First-principles data

Pb2Mg2SSe3 (P4mm), at 6 GPa; PBEsol; V/N 22.1 Å³/atom
Ti3Ru2Ga3 (P-62m); PBEsol; V/N 15.3 Å³/atom